First-principles data

Formula  Case  Method  Remark  Result
bare Mo(110)  reaction [C4H9S]* + Mo(NtBu)2(NMe2)2 → NMe2* + [C4H9S]Mo(NtBu)2(NMe2) (Mo(NtBu)2(NMe2)2 = bis(tert-butylimido)bis(dimethylamido)molybdenum) at a full inhibitor layer of butanethiol (bound by BuSH → C4H9S* + ½ H2; 5.9 per nm²), 1.54 nm² cell  rev-vdW-DF2//r²SCAN+rVV10  not checked against measurements; a surface atom is drawn up, over an unknown barrier; an inhibitor lifts off the surface, over an unknown barrier; from a constrained structure, not a true saddle  energy of the transition state with respect to the separated reactants 8.00 eV; ΔE‡ (from the adsorbed state) 8.57 eV
amorphous Al2O3 with 7.2 OH per 100 Å² of surface  reaction O-H* + MoO2Cl2 → O-MoO2Cl* + HCl at a full inhibitor layer of aniline (bound by aniline + OH* → C6H6N* + H2O; 4.5 per nm²), A = 1.11 nm² per cell  r²SCAN+rVV10  not checked against measurements; an unconfirmed saddle; one patch of a glass that a learned potential made; the slab has a lower form  energy of the transition state with respect to the separated reactants 1.52 eV; ΔE‡ (from the adsorbed state) 1.83 eV
clean TiN (100) facet  reaction WCl5 → WCl4* + Cl* at a full inhibitor layer of aniline (bound by aniline → C6H6N* + ½ H2; 4.5 per nm²), A = 1.78 nm² per cell  r²SCAN+rVV10  not checked against measurements; the top may be a constrained point on the way into the layer  energy of the transition state with respect to the separated reactants 0.69 eV; shift of the transition-state energy by the inhibitor, inhibited less uninhibited surface, each at its best site 5.58 eV
amorphous silicon oxycarbide with 9% C and no H (modelled as Si42C10O64)  reaction Si-O + NH3 → Si-NH2 + H-O of one molecule with one Si-O bond, at one 1.61 Å bond picked as typical, with the attacked Si bonded to 4 O, and the leaving O to 2 Si at an angle of 122° to the bond  rev-vdW-DF2 on r²SCAN+rVV10 geometries  barely checked against measurements; the glass is a bond-switching model; probably about 0.2 eV too low, to judge by coupled cluster on molecules  energy of the activated complex relative to the free gas and the bare glass 1.52 eV; reaction barrier measured from the molecule's most stable state beside the bond 1.88 eV